Calculated properties

1. monoclinic SrPd4Ge (#12): r2SCAN meta-GGA density of states at the Fermi energy 0.51 per eV per atom
2. orthorhombic MgAu3Zn4 (#71): r2SCAN meta-GGA unscreened intraband plasma energy 8.38 eV, unscreened plasma energy (minimum over polarisation directions) 8.11 eV, −ε1/ε2 at 633 nm 1.6, total solar absorptance of an opaque surface 18 %, visible light transmittance of a 10 nm film 24 %, hyperbolic spectral bandwidth Δ(ħω) 0.00 eV
3. FrZnCmTe3 (Cmcm): r2SCAN+rVV10 EFG tensor eigenvalue Vzz for Fr 9.53 ×10²¹ V/m², Fr quadrupolar asymmetry parameter ηQ 0.48, EFG tensor eigenvalue Vzz for Zn -3.00 ×10²¹ V/m², Zn quadrupolar asymmetry parameter ηQ 0.41, Zn quadrupolar coupling constant CQ (absolute value) 8.84 MHz, highest nuclear quadrupole resonance frequency of zinc 2.57 MHz
4. tetragonal Sc4Mg3Zn (#123): r2SCAN meta-GGA slope of ln(magnetic moment) vs. ln(volume) 0.87, bulk modulus under hydrostatic loading 55.7 GPa